Task: estimate the ωB97M-V//ωB97X-D3(BJ) result for the gas-phase dissociation Mo(CF3)Cl5⁺ (rearranged) → MoCl5⁺ + CF3 (remark: not checked against measurements).
Answer: dissociation energy at 0 K 2.82 eV